First-principles data

An O atom (in MoO2; bonded to Mo) of the adsorbed product of the step O-H* + O-MoO2Cl* → (O)2MoO2* + HCl (earlier: MoO2Cl2 binds at O-H and loses Cl as HCl) on (-111)-oriented monoclinic HfO2 after surface hydroxylation (2.3 × 10¹⁴ terminal and 2.3 × 10¹⁴ bridging OH groups/cm²) (surface coverage 0.76 nm⁻²) was studied in PBEsol ΔSCF on r2SCAN+rVV10 geometries (remark: its lab check passed, but had no case like this; the product may have lower forms), where its O 1s core ionization energy (relative to the vacuum level of the surface with no adsorbate, calibrated using one experimental peak) equals 535.39 eV and its ΔBE(O 1s) vs. the substrate peak equals 0.04 eV.
Within r2SCAN+rVV10, Zn+Ge co-substituted rocksalt AlN (cation-site fractions: 8.33% Zn, 8.33% Ge) (zero stress, one Al40Zn4Ge4N48 special quasirandom structure (SQS)) (remark: the same calculation in HSE06 missed its lab check) is found to have a calculated energy band gap (counting any defect levels) of 3.13 eV.